[r²SCAN] monoclinic CsNbO6U [P21/c, no. 14]: mh* along a = 5.6 mₑ, hole effective mass along [010] = 15 mₑ
[r²SCAN+U] rhombohedral FeO3Y [R-3c, no. 167]: hole eff. mass (ab plane) = 1.2 mₑ, hole effective mass along the c axis = 1.1 mₑ